formula; symmetry; system; theory; remark; result
SiH3Cl on Ru/Si-terminated RuSi(110) (CsCl type) with 14.4 Si/nm² precoverage; -; 0.97 nm² surface supercell; rev-vdW-DF2; -; "Si-H bond length within the adsorbate 1.49 Å; Si-Cl bond length within the adsorbate 2.08 Å"
mixed OH- and H-terminated Ge(100)-(2×1), one of each on every dimer, OH all on one side of the dimer row; -; reaction O-H* + TiCl4 → O-TiCl3* + HCl (first ligand exchange), surface cell area 1.28 nm²; r²SCAN+rVV10; -; "zero-point correction to the activation barrier (from the adsorbed state) -0.11 eV; zero-point correction to the transition-state energy (relative to the separated reactants) -0.08 eV; zero-point correction to the adsorption energy before reaction 0.03 eV; zero-point correction to the reaction energy (from the separated reactants to the separated products) -0.11 eV"
adsorbate-free TiN(100); -; one impact of a neutral 25 eV H atom, normally incident, impact parameters 1.08 Å (N, at the top) and 1.12 Å (Ti, 0.2 Å below the top), 0 K, depth zero at the highest host atom, positive inward, negative outward; r²SCAN molecular dynamics; "the slab is thin for this impact; one trajectory, not a mean; leaves out the loss to the electrons, which may be larger"; "depth of the projectile (at 5.7 fs) 1.11 Å; depth of the projectile (at 6.8 fs) 1.73 Å; depth of the projectile (at 19.5 fs) 5.11 Å; depth of the projectile (at 25.6 fs) 6.43 Å; depth of the projectile (at 33.3 fs) 6.96 Å; depth of the projectile (at 49.1 fs) 5.38 Å"
the aqueous cleavage of the Si-H bond of Si(SiH3)2(OH)-H (a cluster model of silicon) by HF2⁻ with NH4⁺; -; 3 further explicit waters, etchant at 1 mol/L, its parts already together, associative path; B3LYP-D4/C-PCM; this method missed its lab check; Gibbs energy rise at 25 °C (between the two points that set ωB97M-V's barrier) 78.5 kJ/mol
amorphous gallium-zinc oxide (2:1 Ga:Zn); -; O atom (neighbours Ga at 1.86 Å (which has 4 O), Ga at 1.89 Å (4 O), Ga at 1.90 Å (4 O)), melt-quench model no. 8, without defects; HSE06 ΔSCF on r²SCAN geometries; "not checked against measurements; a learned potential made the glass"; core-level O 1s binding-energy shift (relative to its element's mean in the defect-free film) 0.52 eV
cubic Y2O3; Ia-3; Al substituting for Y neighboring Hf substituting for Y, charge 0, spin 1/2, on the Y site with 6 O at a mean 2.28 Å and the Y site with 6 O at a mean 2.28 Å, about C1 symmetry, nucleus: Al with 4 O at 1.81 to 1.88 Å, part of the defect, 3.37 Å from the atom with the most spin; r²SCAN on HSE06 geometries; the isotropic part lacks core polarization; "isotropic ²⁷Al hyperfine coupling a 15.3 MHz; axial ²⁷Al hyperfine coupling b (A∥ = a + 2b) 0.39 MHz"
a regular Si-O bond near the interface of SiO2 on Si0.75Ge0.25(001) strained to Si; -; 0.8 Å into the amorphous SiO2 from interface 1, total charge 0, reaction: Si-O + HF → Si-F + H-O; r²SCAN+rVV10; "one path at one site in one model; not checked against measurements"; "energy of the initial state relative to the neutral site alone and HF in the gas -0.36 eV; energy of the transition state relative to the neutral site alone and HF in the gas 1.36 eV; energy of the final state relative to the neutral site alone and HF in the gas 0.96 eV"
the gas-phase ligand exchange MoOCl4 + Ga(CH3)3 → MoO(CH3)Cl3 + Ga(CH3)2Cl; -; -; ωB97M-V//ωB97X-D3(BJ); not checked against measurements; "reaction enthalpy at 298 K -71.2 kJ/mol; Gibbs energy of reaction at 100 °C and 1 bar -75.3 kJ/mol; Gibbs energy of reaction at 200 °C and 1 bar -76.7 kJ/mol; Gibbs energy of reaction at 300 °C and 1 bar -78.2 kJ/mol; Gibbs energy of reaction at 400 °C and 1 bar -79.8 kJ/mol"
amorphous indium-gallium oxide (3:1 In:Ga); -; "In atom (neighbours O at 2.11, 2.14, 2.20, 2.21 and 2.39 Å; H at 1.85 Å; nearest metal Ga at 3.23 Å; 1.85 Å from the defect) at an O vacancy holding two H (charge 0; as two H on metals; the missing O was bonded to 3 In and 1 Ga; nearest metals Ga at 2.1 Å, In at 2.2 Å, In at 2.2 Å, In at 2.3 Å and In at 3.6 Å)"; HSE06 on r²SCAN geometries; "such values missed their lab check, which had only other elements; a learned potential made the glass"; "quadrupole coupling C_Q of ¹¹⁵In 201 MHz; field-gradient asymmetry η 0.77"
the reaction CH3CH(CH3)CH3* → CH3C(CH3)CH3* + H* on Al/Ru-terminated RuAl(110); -; -; harmonic transition-state theory on optB88-vdW//rev-vdW-DF2; the same calculation in rev-vdW-DF2 missed its lab check on barriers; "log10 of the forward rate constant in s⁻¹ (200 °C) 3.3; log10 of the forward rate constant in s⁻¹ (300 °C) 4.9; log10 of the forward rate constant in s⁻¹ (400 °C) 6.0; log10 of the backward rate constant in s⁻¹ (300 °C, per site at unit coverages) 8.2; log10 of the reaction probability per collision from the gas (300 °C) -5.1"
O diffusion along the coincidence interface of Ir(111) with bcc Ta(110); -; 6:5 coincidence cell, rotation angle 19.5°, Ta strained by 0.8% and -1.3%; r2SCAN; "this method missed its lab check; an idealized interface; metastable, as the host can rebuild around the defect"; energy of the substitutional O above the most stable state of O there 0.28 eV
gas-phase ligand exchange between WBr5 and SiH(CH3)3 to form WHBr4 and SiBr(CH3)3; -; -; transition-state theory with Eckart tunneling on PW6B95-D3(BJ)//ωB97X-D3(BJ); "not checked against measurements; strong spin-orbit coupling is left out"; "log10 of the rate constant in cm³ molecule⁻¹ s⁻¹ (100 °C, high-pressure limit) -17.8; log10 of the rate constant in cm³ molecule⁻¹ s⁻¹ (200 °C, high-pressure limit) -17.3; log10 of the rate constant in cm³ molecule⁻¹ s⁻¹ (300 °C, high-pressure limit) -17.0; log10 of the rate constant in cm³ molecule⁻¹ s⁻¹ (400 °C, high-pressure limit) -16.8"
baddeleyite (ZrO2); -; C substituting for O neighboring Sc substituting for Zr, ground-state structure at each charge state q; HSE06; not checked against measurements; "relaxation volume (charge +1, Fermi level at the valence band top) 2.5 Å³; relaxation volume (charge +1, Fermi level at the conduction band bottom) 1.9 Å³"
clean Ge(001)-2×1; -; "reaction Si2H6(g) → Si2H5* + H* (dissociative adsorption; Si2H5 goes to the Ge atom and H to the B atom) at the two atoms of one dimer (bare Ge and bare B), 2.56 nm² cell"; r²SCAN+rVV10; "not checked against measurements; one fragment hasn't reached its own site; other bonds change too"; reaction energy (from the separated reactants to the product) -0.76 eV
HfO2:(Sr,Ta) in the polar Pca2₁ phase, on 3.12% and 6.25% of cation sites respectively; -; mechanically free, single SQS configuration Hf29Ta2SrO64, uniform polarization flip, spacer layers turn polar and polar layers turn into spacers; PBEsol; not checked against measurements; "energy of the reversed state relative to the start, with the dopants left in place -0.2 meV per formula unit; spontaneous polarization (half the charge switched along c) 54.1 μC/cm²"
the gas-phase dissociative ionization e⁻ + MnCp(CO)2(OH2) → MnCp(CO)2 + H2O⁺ + 2 e⁻; -; -; PBE0-D3(BJ)//ωB97X-D3(BJ); "not checked against measurements; the double hybrid and the other functionals disagree; a ground state's spin is unsure"; thermochemical threshold energy at 0 K 12.82 eV
Al2Pt; Fm-3m; (100) face, C1 (fluorite) structure, 17.7 Å slab with a step-terminated cut, 4.17 × 8.34 Å in-plane cell, on one slab surface, Al site at 0.02 Å depth below the top atom; r2SCAN; -; "Bader charge 1.11 e; shortest Al-Pt distance 2.527 Å"
adsorbate-free Cu (111) facet; -; Bi atom (bonded to 3 Cu of the surface) of reacted BiCl3 (split into Bi (on Cu) and 3 × Cl (on Cu)), adsorbate coverage of 1.14 per nm²; PBEsol ΔSCF on r²SCAN+rVV10 geometries; "its lab check passed, but had no case like this; its calibration, in a metal, may not carry over; other products may be lower"; core-level Bi 4f7/2 binding energy (from the Fermi level, calibrated to one measured line) 156.41 eV
Mo3Si; Pm-3n; interstitial C, lowest-energy site, C coordinated by 1 Si and 1 Mo, C referenced to diamond; RPBE on rescaled r²SCAN geometries; not checked against measurements; solution energy (without zero-point energy) 3.35 eV
Si0.5Ge0.5(100)-(2×1), with one H on each dimer atom, after adsorbing 3.3 HCl per nm²; -; 1.23 nm² cell; HSE06//r²SCAN+rVV10; "a rebuilt layer, which a real surface needn't reach; one random arrangement of the alloy; r2SCAN+rVV10 missed its lab check on level shifts"; "highest occupied level of the slab's upper half (relative to vacuum) -5.75 eV; lowest unoccupied level of the slab's upper half (relative to vacuum) -3.73 eV"
reaction Co(iPr-amd)2* → Co(CH3CH(CH3)NC(CH3)NC(CH3)CH3)(iPr-amd)* + H* on Co/Si-terminated CoSi(100) precovered with 20.5 Co per nm²; -; 1.56 nm² cell, iPr-amd: N,N'-diisopropylacetamidinate; rev-vdW-DF2; this method missed its lab check on clean surfaces' barriers; "activation barrier from the adsorbed reactant 0.75 eV; energy of the transition state relative to the gas-phase reactant -4.22 eV; energy of the transition state less that on the clean surface, both relative to the gas -0.65 eV"
the product complex of the gas-phase protolysis Hf(N(CH3)2)4 + N2H4 → Hf(N(CH3)2)3(NH2NH) + HN(CH3)2; -; singlet; ωB97M-V//ωB97X-D3(BJ); not checked against measurements; enthalpy at 298 K relative to the separated reactants -94.4 kJ/mol
HfN; Fm-3m; vacancy-assisted Os migration, Hf-site substitutional–vacancy pair, vacancy also on the Hf site; r2SCAN; -; "Bader charge of Os (at the transition state) -0.31 e; magnetic moment of Os (at the transition state) 0 μB; relaxation volume (at the transition state) 6.9 Å³; shortest Os-N distance (at the transition state) 1.98 Å; shortest Os-Hf distance (at the transition state) 2.57 Å"
the gas-phase reaction WF6 + Si(NH2)(OSiH3)3 → W(NH2)F5 + SiF(OSiH3)3; -; "second reactant: a molecular model of an amino group on oxide; surface modeled: silicon oxynitride"; r²SCAN-D4//ωB97X-D3(BJ); "not checked against measurements; DFT didn't confirm the whole path"; transition-state enthalpy at 298 K (relative to the separated reactants, singlet path, step 1 of 2) 29.3 kJ/mol
trigonal YOF; -; Bi substituting for Y; HSE06; a further charge may be stable; lowest stable charge 0.00 e
NH3(ads) → NH2(ads) + H(ads) on NbSi2(10-12) (Si termination, N precoverage 5.9 nm⁻²); -; 1.53 nm² surface supercell; rev-vdW-DF2; "this method missed its lab check on clean surfaces' barriers; the layer has a lower arrangement that the search missed; the surface itself rearranges; counts from the reactant's rearranged layer; the top may be too high, as its layer is in a higher form than the reactant's; any barrier to entering the layer is left out"; energy of the transition state relative to the gas-phase reactant 0.04 eV
zinc blende InP; -; Na substituting for In, net spin moment: 1 μB for charge -1, 0 μB for charge -2; HSE06; "from an extrapolated curve; such barriers missed their lab check, and real ones can be far lower"; "classical capture barrier from the configuration-coordinate curves (electron capture at charge -1) 0.23 eV; Marcus capture barrier (electron capture at charge -1) 0.24 eV; classical capture barrier from the configuration-coordinate curves (hole capture at charge -2) 0.07 eV; Marcus capture barrier (hole capture at charge -2) 0.04 eV"
loss of one H atom from adsorbed CH3OH to the Mo(110) surface, leaving CH2OH* and H*, at a chlorine precoverage of 5.3 atoms per nm²; -; 1.12 nm² surface supercell; RPBE//rev-vdW-DF2; "not checked against measurements; the layer rearranges into a higher form than its reference, and a lower one may exist"; reaction energy (each species adsorbed separately) 0.24 eV
zircon (ZrSiO4); -; Al substituting for Si neighboring an O vacancy defect, charge +2, spin 1/2, about C1 symmetry, nucleus: Zr with 8 O at 2.11 to 2.31 Å, 2.18 Å from the atom with the most spin; HSE06; "the isotropic part is numerically unsure by about 3 MHz; the isotropic part lacks core polarization"; isotropic ⁹¹Zr hyperfine coupling a 11.4 MHz
interstitial O at the coincidence interface of Al-terminated θ-CuAl2(001) with N-terminated WC-type TaN(0001); -; most stable interstitial site, one solute atom per 1.08 nm², matched at 3:15 surface cells, rotated by 15°, TaN strained by 0.1% and -3.7%; r2SCAN; "not checked against measurements; an idealized interface, with no sites tried inside the TaN"; segregation energy from an interstitial site in bulk CuAl2 (negative if bound) -0.85 eV
S impurity at the Ru(0001)/Ti(0001) CSL interface; -; lowest-energy interstitial site, 1 solute atom per 1.01 nm², 16:13 surface-cell match, 13.9° rotation, Ti strains of 2.2% and 2.2%; r2SCAN; "not checked against measurements; an idealized interface, with no sites tried inside the Ti"; segregation energy from a substitutional site in bulk Ru (negative if bound) -2.90 eV
diamond cubic Si; -; Pt on a lattice site neighboring S on a lattice site, charge +1, spin 1/2, about C1 symmetry, nucleus: Si with 3 Si at 2.34 to 2.37 Å and 1 Pt at 2.35 Å, 2.35 Å from the atom with the most spin; HSE06; "rough, as it's sensitive to the k-mesh; the isotropic part lacks core polarization"; "isotropic ²⁹Si hyperfine coupling a -117 MHz; axial ²⁹Si hyperfine coupling b (A∥ = a + 2b) -22.0 MHz"